| Formula | Symmetry | Theory | Result |
|---|---|---|---|
| Gd₃(BO₃)S₃ | P1̄ | r²SCAN | energy separation to the next valence band of the same spin 0.17 eV |
| CoV₃O₈ | P1 | r2SCAN+U | energy separation to the next valence band of the same spin 1.06 eV |
| Li₂UF₆ | P3̄1m | r2SCAN+U | energy separation to the next valence band of the same spin 0.07 eV |
| LiFeSiO₄ | Pc | r2SCAN+U | energy separation to the next valence band of the same spin 0.00 eV |
| LiRhF5 | C2/c | r²SCAN | energy separation to the next valence band of the same spin 0.00 eV |
| Fe4O(PO4)2 | P21/c | r2SCAN+U | energy separation to the next valence band of the same spin 0.00 eV; E_VBM − E_VBM(opposite spin) 0.43 eV |
| CaNiSi₂O₆ clinopyroxene | - | r2SCAN+U | energy separation to the next valence band of the same spin 0.00 eV |
| Li₂MgCoCl₆ | R3 | r2SCAN+U | energy separation to the next valence band of the same spin 0.06 eV |